Sr2Ag2Bi2Se3S3 [Pm], 1 + 1 superlattice by vdW-DF3-opt1 (remark: doubtful: it includes the strain energy of another functional's geometry) -> enthalpy of formation -0.93 eV per atom
Ti2Nb2MoCo3 [P4mm, no. 99], 2/2 superlattice by PET-OMat-S (machine-learned potential) -> Debye temperature (elastic) 347.5 K
TaVNi6 [Pmm2, no. 25], 1/1 superlattice by PET-OMat-S (machine-learned potential) -> Debye temperature (elastic) 427.3 K
WFePt2 [P4/mmm] by LDA+SOC -> magnetic moment per atom 0.79 μB per atom
TaFeNi2 [P4/mmm, no. 123] by PBEsol+DMFT -> calculated Eg 0.00 eV
Cu3In [Pmmn, no. 59] by r2SCAN+SOC -> density of states within about 0.4 eV of the Fermi energy 0.306 states/eV per atom
CdHgOTe [I212121], 1 + 1 superlattice by SevenNet-l3i5 (machine-learned potential) (remark: doubtful: it relaxed to a cell whose proportions differ from the given one's by over 8%) -> Debye temperature (elastic) 140.3 K
Fe3CoPt2 [P2/m, no. 10] by PET-OMat-S (machine-learned potential) -> B0 205 GPa